Compound & System & Theory & Remark & O 1s binding energy relative to the average for oxygen in the defect-free film [eV] \\
\hline
amorphous form of InGaZnO$_4$ & O atom (of a hydroxyl; neighbours Ga at 1.98 Å (which has 5 O), In at 2.21 Å (5 O), In at 2.54 Å (6 O); H at 0.975 Å; 0.98 Å from the defect) at interstitial H (charge +1; as a hydroxyl; nearest metals Ga at 2.5 Å, In at 2.7 Å, In at 2.8 Å, Ga at 3.1 Å and In at 3.1 Å) & HSE06 ΔSCF on r2SCAN geometries & a learned potential made the glass; without the cell's charged background, about 0.2 eV higher per unit of positive charge & 1.98 \\